First-principles data

Task: estimate the r2SCAN with semicore states result for an O atom (bonded to 2 In and 1 Ga at 1.95 to 2.16 Å) in low-density a-InGaZnO4 model with ρ = 5.24 g·cm⁻³ (undefected host, quenched structure no. 7) (remark: such values missed their lab check; a learned potential made the glass).
Answer: ¹⁷O C_Q 4.95 MHz